Q: What does DFT-r2SCAN give for a (100) slab of Ta3Ge2 (tantalum germanide) (P4/mbm) (6.8 Å thick film)?
A: The surface energy per unit area is 2.3 J/m².

Q: What does DFT-PBEsol give for a (100) slab of K2LaReN4 (potassium lanthanum rhenium nitride) (I-4) (12.1 Å thick film)?
A: The surface energy per unit area is 0.2 J/m².

Q: What does MACE-MPA-0 (machine-learned potential) give for a (010) slab of Pt-Ni-Cu compound PtNiCu6 (C2/m) (3.6 Å thick film)?
A: The surface energy per unit area is 1.5 J/m².

Q: What does DFT-r2SCAN give for a (110) slab of La2NSeF (C2/m) (11.4 Å thick film)?
A: The surface energy per unit area is 0.9 J/m².

Q: What does DFT-PBEsol give for a (010) slab of La-Ir-Au-Al compound LaIrAuAl5 (Imm2) (11.0 Å thick film)?
A: The surface energy per unit area is 1.5 J/m².

Q: What does TM give for a (10-10) slab of Sc2TiB6 (scandium titanium boride) (P6/mmm) (9.3 Å thick film) (remark: doubtful: it includes the strain energy of another functional's geometry)?
A: The surface energy per unit area is 3.4 J/m².

Q: What does r2SCAN+SOC give for a (010) slab of Ir-Sn compound IrSn4 (Ccce) (23.0 Å thick film) (remark: doubtful: it includes the strain energy of another functional's geometry)?
A: The surface energy per unit area is 0.7 J/m².

Task: estimate the DFT-r2SCAN result for a (001) slab of La-Y-Ni compound La2YNi (Pnma) (9.4 Å thick film) (remark: doubtful: it includes the strain energy of another functional's geometry).
Answer: surface energy per unit area 0.9 J/m²

Task: estimate the HSE12s result for a (101) slab of Sr-Ag compound Sr4Ag (I4/m) (11.2 Å thick film) (remark: doubtful: it includes the strain energy of another functional's geometry).
Answer: surface energy per unit area 0.5 J/m²

Task: estimate the DFT-r2SCAN result for a (001) slab of MnP-type RhGe (6.5 Å thick film) (remark: doubtful: it includes the strain energy of another functional's geometry).
Answer: surface energy per unit area 1.7 J/m²

Q: What does DFT-r2SCAN give for the (100) surface of Sr4Sn2Bi5 (P2/m) (16.0 Å film)?
A: The surface energy per unit area is 0.5 J/m².

Q: What does DFT-HSE06 give for a (100) slab of Mg2CdZnSe4 (magnesium cadmium zinc selenide) (I-42m) (14.8 Å thick film)?
A: The surface energy per unit area is 1.1 J/m².

Task: estimate the DFT-PBEsol result for the (10-10) surface of HfZr2C3 (P-3m1) (8.5 Å film).
Answer: surface energy per unit area 4.0 J/m²

Task: estimate the PET-MAD-S 1.6 (machine-learned potential) result for a (11-20) slab of FrYO2 (francium yttrium oxide) (P6_3/mmc) (3.5 Å thick film).
Answer: surface energy per unit area 0.4 J/m²

Q: What does MEAM (force field) give for a (001) slab of Pt-Cu compound PtCu2 (I4_1/amd) (11.1 Å thick film)?
A: The surface energy per unit area is 2.0 J/m².

Q: What does DFT-r2SCAN give for a (010) slab of Au-Ag compound Au2Ag3 (Immm) (6.1 Å thick film)?
A: The surface energy per unit area is 1.1 J/m².

In the lab, Cr (Im-3m) shows a mean surface energy of 2.3 J/m² (solid-vapor, at the melting point).
Q: What does DFT-PBEsol give for a (111) slab of delta-Cr (5.5 Å thick film)?
A: The surface energy per unit area is 3.9 J/m².

Q: What does DFT-r2SCAN give for a (100) slab of Mn-Ga-Al compound Mn4GaAl (Cmmm) (7.8 Å thick film) (remark: doubtful: the reference from which the result counts may be unsound)?
A: The surface energy per unit area is 0.3 J/m².

Task: estimate the r2SCAN+rVV10 result for a (11-20) slab of ZrNbCGe (P-3m1) (8.1 Å thick film) (remark: doubtful: it includes the strain energy of another functional's geometry).
Answer: surface energy per unit area 2.4 J/m²

Task: estimate the r2SCAN+SOC result for a (101) slab of Sc-Pt-Au compound Sc5PtAu4 (P4/mmm) (9.9 Å thick film) (remark: doubtful: it includes the strain energy of another functional's geometry).
Answer: surface energy per unit area 1.6 J/m²

Task: estimate the DFT-HSE06 result for a (100) slab of Hf-Pt-Cu compound HfPt2Cu (I4/mmm) (4.0 Å thick film) (remark: doubtful: it includes the strain energy of another functional's geometry).
Answer: surface energy per unit area 2.2 J/m²

Q: What does HISS give for the (001) surface of IrAsTe (P213) (12.3 Å film) (remark: doubtful: it includes the strain energy of another functional's geometry)?
A: The surface energy per unit area is 1.3 J/m².

Task: estimate the WC result for a (110) slab of Co-Pt compound CoPt3 (P4/mmm) (7.7 Å thick film) (remark: doubtful: it includes the strain energy of another functional's geometry).
Answer: surface energy per unit area 2.4 J/m²

Q: What does SG4 give for a (010) slab of Pt3SSe3Te2 (Cm) (7.8 Å thick film) (remark: doubtful: it includes the strain energy of another functional's geometry)?
A: The surface energy per unit area is 1.0 J/m².

Q: What does DFT-HSE06 give for a (010) slab of La3Al4Ge2 (lanthanum aluminum germanide) (C2/m) (4.3 Å thick film) (remark: doubtful: it includes the strain energy of another functional's geometry)?
A: The surface energy per unit area is 1.2 J/m².

Task: estimate the DFT (LDA) result for a (11-20) slab of Ti2WMoC4 (titanium tungsten molybdenum carbide) (R3m) (6.1 Å thick film) (remark: doubtful: it includes the strain energy of another functional's geometry).
Answer: surface energy per unit area 3.4 J/m²

Q: What does HSEsol give for a (100) slab of In3Se2 (indium selenide) (Fdd2) (6.1 Å thick film) (remark: doubtful: it includes the strain energy of another functional's geometry)?
A: The surface energy per unit area is 0.3 J/m².

Task: estimate the CHGNet 0.3.0 (machine-learned potential) result for the (110) surface of MnFe2F8 (I-42m) (10.0 Å film) (remark: not the ground state).
Answer: surface energy per unit area 0.4 J/m²

Q: What does DFT-HSE06 give for the (001) surface of Pd8InGa2 (Immm) (18.2 Å film) (remark: doubtful: it includes the strain energy of another functional's geometry)?
A: The surface energy per unit area is 1.4 J/m².

Q: What does DFT-r2SCAN give for a (110) slab of Cr3C2 (chromium carbide) (Cmcm) (5.3 Å thick film)?
A: The surface energy per unit area is 3.0 J/m².

Task: estimate the DFT-HSE06 result for a (10-10) slab of Zr3CuAl3Si2 (zirconium copper aluminum silicide) (P-62m) (17.4 Å thick film) (remark: doubtful: it includes the strain energy of another functional's geometry).
Answer: surface energy per unit area 1.9 J/m²

Q: What does DFT-r2SCAN give for a (100) slab of Cu-Sn compound CuSn2 (Pnma) (10.7 Å thick film)?
A: The surface energy per unit area is 0.6 J/m².